Within r2SCAN, rhombohedral AlBN2 (R3m) (-2% biaxial strain parallel to (0001)) is found to have a conduction-band effective mass of 0.42 mₑ.